Crystal; Theory; Bandgap calculated with the HSE06 hybrid functional [eV]
inverse perovskite Ba₃OPb; DFT-HSE06; 0.00